First-principles data

Q: What does r2SCAN-D4/SMD//B3LYP-D4 give for In–As bond scission in InCl2(H2O)-AsH2, a molecular model of InAs, via acidic hydrolysis with H3O⁺ in water (microsolvated by 3 additional H2O, c(etchant) = 1 mol/L, bond hydrolysis) (remark: this method missed its lab check; includes the metal's uptake of water; the metal may hold too few waters)?
A: The free energy of transition state TS1 above the separated reactants, transfer of 2 H, 25 °C is 60.9 kJ mol⁻¹.